Simulation summary

compound	space group	case	method	result
C15 TaCr2	-	Au atom occupying a Ta lattice site (AuTa), 1 out of 8	hybrid DFT (HSE06)	energy of substitution 1.18 eV
Ba2Zn2PSbO	P1	-	DFT (LDA)	calculated bandgap 0.40 eV
TaSn	#198	-	r2SCAN+SOC	volume 19.9 Å^3/atom
Y2MnS4	#141	-	DFT (PBEsol)	maximum spin magnetic moment on a single atom 4.199 Bohr magnetons